DFT results

According to r2SCAN with semicore states, an In atom (bonded to 5 O at 2.02 to 2.31 Å) in non-crystalline In-Zn oxide of metal composition In:Zn = 5:1 (defect-free, quenched sample 7) (remark: such values missed their lab check, which had only other elements; a learned potential made the glass) has a quadrupole coupling C_Q of ¹¹⁵In of -178 MHz.